Simulation summary

PBE predicts that monoclinic Ta2WCN2 in Pm ((010) in-plane biaxial strain of +2.4%) has a d_max from N to its first coordination shell of 2.207 Å and a relative change in the (010) interplanar spacing of -0.975 %.
r²SCAN predicts that orthorhombic ordered Ta0.2Nb0.8N in Amm2 ((001) in-plane biaxial strain of +0.75%) has a d_max from N to its first coordination shell of 2.252 Å and a relative change in the (001) interplanar spacing of -0.421 %.
PBEsol gives orthorhombic Sc2AlInN4 in Imma (pressure: 6 GPa) a d_max from N to its first coordination shell of 2.295 Å and a volume change of -2.632 %.
r²SCAN predicts that monoclinic ordered Hf0.25Ti0.75N in C2/m ((100) in-plane biaxial strain of -3%) has a d_max from N to its first coordination shell of 2.170 Å and a relative change in the (100) interplanar spacing of 2.190 %.
PBEsol gives orthorhombic Hf6ZrTaN8 in Fmm2 ((100) in-plane biaxial strain of +2%) a d_max from N to its first coordination shell of 2.315 Å and a relative change in the (100) interplanar spacing of -1.037 %.
PBEsol predicts that monoclinic In5GaNAs5 in Cm (ε_[001] = +0.75%, uniaxial) has a d_max from N to its first coordination shell of 1.984 Å and an average strain perpendicular to the loading direction of -0.255 %.
PBE gives GeSi2N4 in P21/m (-0.5% biaxial strain in the (100) plane) a d_max from N to its first coordination shell of 1.865 Å and a relative change in the (100) interplanar spacing of 0.367 %.
rev-vdW-DF2 gives orthorhombic Al3B5N8 in Pmm2 a d_max from N to its first coordination shell of 1.717 Å.
PBE+D3(BJ) predicts that B8N6PAs in Pmm2 (at 3 GPa) has a d_max from N to its first coordination shell of 1.595 Å and a volume change of -7.148 %.
PBEsol predicts that Sn2Ge3SiN8 in Cm (-2.4% uniaxial strain along [001]) has a d_max from N to its first coordination shell of 2.132 Å and an average strain perpendicular to the loading direction of 0.557 %.
PBEsol predicts that monoclinic InGaAl6N8 in Pm (ε_[010] = -2.4%, uniaxial) has a d_max from N to its first coordination shell of 2.131 Å and an average strain perpendicular to the loading direction of 0.587 %.
PBEsol predicts that monoclinic GaAlB2N4 in Cm ((001) in-plane biaxial strain of +2.4%) has a d_max from N to its first coordination shell of 1.856 Å and a relative change in the (001) interplanar spacing of -1.272 %.
PBEsol gives orthorhombic B4N3P in Pmm2 (ε_[010] = +3.6%, uniaxial) a d_max from N to its first coordination shell of 1.700 Å and an average strain perpendicular to the loading direction of -0.610 %.
PBE predicts that WMoN2 in Imm2 (-1.2% uniaxial strain along [010]) has a d_max from N to its first coordination shell of 2.239 Å and an average strain perpendicular to the loading direction of 0.367 %.
PBEsol predicts that monoclinic In2GaAl3N6 in Cm (ε_[100] = +1.2%, uniaxial) has a d_max from N to its first coordination shell of 2.169 Å and an average strain perpendicular to the loading direction of -0.330 %.
LDA gives monoclinic Ga3AlN2AsP in Cm ((010) in-plane biaxial strain of -0.75%) a d_max from N to its first coordination shell of 2.042 Å and a relative change in the (010) interplanar spacing of 0.576 %.
PBE predicts that monoclinic ScInAl2N4 in Pm (ε_[010] = +3.6%, uniaxial) has a d_max from N to its first coordination shell of 2.204 Å and an average strain perpendicular to the loading direction of -1.076 %.
PBE predicts that Hf2CN in Pmmn (-1.6% biaxial strain in the (100) plane) has a d_max from N to its first coordination shell of 2.331 Å and a relative change in the (100) interplanar spacing of 0.854 %.
PBEsol predicts that orthorhombic TaNbV2N4 in Pmm2 ((001) in-plane biaxial strain of +2%) has a d_max from N to its first coordination shell of 2.186 Å and a relative change in the (001) interplanar spacing of -1.085 %.
PBEsol gives Ta2NS in Amm2 (-2.4% uniaxial strain along [010]) a d_max from N to its first coordination shell of 2.305 Å and an average strain perpendicular to the loading direction of 0.710 %.
PBE gives ZrNb7N8 in C2/m (+1% biaxial strain in the (010) plane) a d_max from N to its first coordination shell of 2.383 Å and a relative change in the (010) interplanar spacing of -0.781 %.
PBE gives Zn2SnGeN4 in Pc (-0.75% uniaxial strain along [001]) a d_max from N to its first coordination shell of 2.124 Å and an average strain perpendicular to the loading direction of 0.195 %.
PBEsol gives orthorhombic HfTiN in Cmmm (ε_[010] = -3%, uniaxial) a d_max from N to its first coordination shell of 2.179 Å and an average strain perpendicular to the loading direction of 0.733 %.
PBE predicts that orthorhombic YSc2In2N5 in Immm ((001) in-plane biaxial strain of +1.6%) has a d_max from N to its first coordination shell of 2.414 Å and a relative change in the (001) interplanar spacing of -0.812 %.